| crystal | space group | method | heat of formation [eV/atom] |
|---|---|---|---|
| Sr₂SeH₂ | I4/mmm | SCAN | -1.29 |